Q: What does r2SCAN give for corundum-type Ta₂Mg₄O₉ (P3̄c1)?
A: The (∂Eg/∂T)_V at 300 K is -0.81 meV/K, the zero-point vibrational correction to the bandgap without lattice expansion is -701 meV and the constant-volume vibrational band-gap renormalisation at 300 K is -816 meV.

Task: estimate the r2SCAN result for chalcopyrite silver gallium sulfide.
Answer: thermal-expansion term (dE_g/dT)_TE at 300 K -0.08 meV/K, ΔEg from zero-point lattice expansion -18 meV and thermal expansion contribution to the band gap renormalization at 300 K (including zero-point expansion) -31 meV

Q: What does r2SCAN give for rutile SnO2 (P42/mnm)?
A: The slope of Eg(T) at T = 300 K is -0.54 meV/K, the zero-point renormalisation (ZPR) of Eg is -379 meV, the band gap renormalization at 300 K is -458 meV, the ΔEg (0 K → 300 K) is -79 meV and the orientationally averaged clamped-ion permittivity is 4.10.
In the lab, it shows an electronic permittivity of 4 (rutile, directional average).

Q: What does r2SCAN give for Nowotny–Juza CdLiAs?
A: The thermal-expansion term (dE_g/dT)_TE at 300 K is -0.19 meV/K, the ΔEg from zero-point lattice expansion is -28 meV and the thermal expansion contribution to the band gap renormalization at 300 K (including zero-point expansion) is -68 meV.